DFT results

According to r2SCAN+rVV10, BaScBi3 (Pbcm) has a states at Fermi level with spin-orbit coupling of 0.55 per eV per atom.
According to r2SCAN+U, monoclinic NiPdGaF6 (C2/c) has a hole mass (at 28° from the normal to the bc plane) of 42 m_e.
At the r2SCAN meta-GGA level, monoclinic Pd2InGe (P2_1/m) shows an interband ε2 (0.5 eV) of 75, an interband ε2 (0.75 eV) of 38, an interband ε2 (1 eV) of 29, an interband ε2 (1.25 eV) of 22, an interband ε2 (1.5 eV) of 14 and an interband ε2 (2 eV) of 11.
According to r2SCAN meta-GGA, the 193Ir Mössbauer spectrum of RhIrPd (P-3m1) has an isomer shift against Ir metal (Ir) of 0.26 mm/s.
At the r2SCAN+rVV10 level, orthorhombic Cs5SbS4Br2 (Amm2) shows a hole mass (along a) of 2.0 m_e, a hole mass (along b) of 15 m_e and a hole mass (along c) of 25 m_e.
According to r2SCAN meta-GGA, Ba3La2(CO3)5F2 (C2/m) has an elastic constant (C46) of 12.0 GPa.
At the r2SCAN meta-GGA level, BaPt2P2 (P4/nmm) shows a density of 9.47 g/cm³.
According to r2SCAN meta-GGA, orthorhombic Sr2Cu2Sn (Immm) has a unscreened plasma energy of free electrons of 2.79 eV, a least unscreened plasma energy over polarisations of 2.41 eV, a lowest plasmon of 11.20 eV, a plasmonic quality −ε1/ε2 at 633 nm of 0.46, a sunlight absorbed by an opaque piece of 45 % and a daylight through a 10 nm film of 32 %.
According to r2SCAN meta-GGA, trigonal TlBaScF6 (P312) has a hole mass (in the ab plane) of 9.0 m_e and a hole mass (along c) of 9.4 m_e.
At the r2SCAN meta-GGA level, CdSO3 (R-3) shows a nearest neighbours (S–O) of 1.54 Å and a nearest neighbours (Cd–O) of 2.25 Å.
According to r2SCAN+rVV10, triclinic C22H13BrO3 (P-1) has an electron density of states mass of 7.2 m_e, an effective density of conduction states at 300 K of 4.9e+20 per cm³, a distance to the next conduction band of 0.18 eV, a hole mass of 11 m_e, a hole density of states mass of 9.4 m_e and an effective density of valence states at 300 K of 7.3e+20 per cm³.
At the r2SCAN+U level, tetragonal CdPaPuO6 (P4_2nm) shows a magnetisation of 0.26 T.
According to r2SCAN meta-GGA, orthorhombic ordered Zr0.5Ti0.5Co (Cmcm) has a colour CIELAB (L*) of 75, a colour CIELAB (a*) of 0.00, a colour CIELAB (b*) of -3 and a colour CIELAB (C*) of 3.
At the r2SCAN+U level, Li4PbFeO6 (C2) shows a net magnetic moment of 0.00 μB/atom.
According to r2SCAN meta-GGA, triclinic BiZn2VO6 (P-1) has a bulk over shear modulus of 2.47, a longitudinal sound speed of 4.53 km/s, a transverse sound speed of 2.32 km/s, a mean sound speed of 2.60 km/s, a Debye temperature of 329 K and a minimum lattice thermal conductivity of 0.92 W/(m K).
At the r2SCAN meta-GGA level, monoclinic LaCeRu2Sn2 (Cm) shows a states at the Fermi level per eV per atom of its element (Sn 5p) of 0.24.